{"formula": "step H2* + O* → OH* + H* on the (0001) facet of Ru", "xc": "harmonic transition-state theory on rev-vdW-DF2", "remark": "this method missed its lab check on barriers", "log10 of the forward rate constant in s⁻¹ (200 °C, per site at unit coverages)": 1.0, "log10 of the forward rate constant in s⁻¹ (300 °C, per site at unit coverages)": 3.0, "log10 of the forward rate constant in s⁻¹ (400 °C, per site at unit coverages)": 4.4, "log10 of the backward rate constant in s⁻¹ (300 °C, per site at unit coverages)": 4.1}